crystal & space group & system & theory & WF [eV] \\
\hline
TaW & Cmme & (010) surface, 9.2 Å film & DFT (r2SCAN) & 4.91 \\